HISS gives DB_In (back bonds to 2 P + 1 O) near the HfO2/InP interface on the In-terminated (001) face of InP (0.9 Å into the InP from interface 2, the lower cation-terminated (001) face of InP against HfO2, total charge +1, reaction: In-H + H in a bond of the channel → bare In + H2) (remark: one path at one site in one model; the bonds that change differ from those named; the products have a lower arrangement; not checked against measurements) an energy of the final state with respect to the bare neutral dangling bond, a free H2 molecule and a hole at the InP valence band maximum of -1.82 eV.